DFT results

| Formula | Space group | Functional | Result |
|---|---|---|---|
| Zr2VC3 | Immm | PBEsol+DMFT at 600 K with a fixed double counting, paramagnetic | DMFT bandgap E_g in the PM phase 0.0 eV; DMFT mass renormalization 1.14; Sommerfeld parameter γ per f.u. in dynamical mean-field theory (DMFT) 6.6 mJ/(mol K²); maximum root-mean-square z component of the instantaneous local moment in DMFT 1.75 μB; maximum single-axis long-lived local moment of the paramagnetic phase from DMFT 0.15 μB |
| Rb2HgSnTe4 | No. 121 | DFT-r2SCAN | G 10 GPa; Young's modulus of elasticity 24 GPa |
| RbCu2S3 | No. 12 | r²SCANh | calculated smallest valence-to-conduction band separation at the same k-point 1.31 eV; bandgap calculated with spin–orbit coupling (SOC) 1.30 eV; theoretical density 3.92 g/cm3; E_hull (compound itself excluded from the hull) 151 meV per atom |
| HfSe | No. 187 | r²SCAN+rVV10 | G 86 GPa; Young's modulus of elasticity 214 GPa |